DFT (PBEsol) gives the band of the rock of CH3 bonded to Si (the 2nd highest in wavenumber of 4 such; one mode per cell) at the reacting site after the step O-H* + SiMe3Cl → O-SiMe2Cl* + CH4 on OH-terminated α-cristobalite SiO2(101) with 4.9 single Si-OH groups per nm² (1.6 nm² cell) (remark: not checked against measurements; the product may have lower forms) an infrared intensity (per cell, field normal to the surface) of 1.5 km/mol.